Rh₅Ru₄ (space group I4/mmm, tetragonal), Rh-site Ni (next to 8 Rh and 4 Ru), 1 out of 15 by DFT (PBEsol) → substitution energy 0.30 eV